With MACE-MPA-0+D3(BJ) (machine-learned potential), we obtain for HfO$_2$ (hafnium(IV) oxide) (space group No. 29) a relative energy vs. the Pbca polymorph of 6.54 meV per atom.